DFT results

Task: estimate the HISS result for O interstitial in amorphous InGaZnO4 (cooling rate 270 K/ps) (at a site where it rests at charge 0 as a peroxide ion, with O bonded to Zn at 1.91 Å, Ga at 2.05 Å, and O bonded to Ga at 1.98 Å, Zn at 1.99 Å) (remark: a learned potential made the glass; not checked against measurements, and a related check on crystals missed; one site in one model).
Answer: (0/-2) thermodynamic transition level below the conduction band edge 1.65 eV and (0/-2) thermodynamic transition level above the valence band edge 1.72 eV